First-principles data

Formula  Symmetry  System  Method  Remark  Bulk elastic modulus [GPa]
Co$_{2}$Pt$_{5}$Sn  I4/mmm  at the lattice parameters of Ni$_{5}$Co$_{2}$Sn  r²SCAN  -  670
KSTl  Pnma  -  PET-OMat-S+D3(BJ) (machine-learned potential)  -  14
PdSiTi  Pnma  -  HSE06  -  183
CaO$_{8}$PbY$_{4}$  F$\bar{4}$3m  -  MACE-MPA-0 (machine-learned potential)  -  105
PdTe2Br6  P-1  -  HSE06+D3  doubtful: it relaxed to a cell whose proportions differ from the given one's by over 8%  7
Cu$_{2}$Se$_{4}$ZnZr  Aem2  -  PET-OMat-S (machine-learned potential)  -  53
ordered Mg$_{0.25}$Zn$_{0.5}$Hg$_{0.25}$Se  I$\bar{4}$  -  PET-MAD-S 1.6+D3(BJ) (machine-learned potential)  -  55
CdF$_{6}$Si  R$\bar{3}$  -  PET-MAD-S 1.6 (machine-learned potential)  -  27
Cr3Si-type PtTi$_{3}$  -  -  SevenNet-l3i5 (machine-learned potential)  -  159
ScTa2Ga4  I4/mmm  -  r²SCAN  -  138
GePb$_{3}$Se$_{4}$  R$\bar{3}$m  -  GFN1-xTB (tight binding)  -  97
CoIn2  Fm-3m  -  PBEsol  -  99